Ni2CuAl (I4/mmm, No. 139)
functional: DFT-r2SCAN
remark: without LO-TO splitting
maximum zone-center phonon frequency (no LO-TO splitting): 336 cm⁻¹

TiSiO4 (P2/c)
functional: M05
calculated band-gap energy: 4.73 eV

Al6MoWCo4 (I4/mmm)
functional: PET-OMat-S (machine-learned potential)
bulk elastic modulus: 182 GPa

FrOsF6 (R-3m, No. 166), (10-10)-plane biaxial strain: +1%
functional: DFT-HSE06
net magnetization: 0.38 μ_B/atom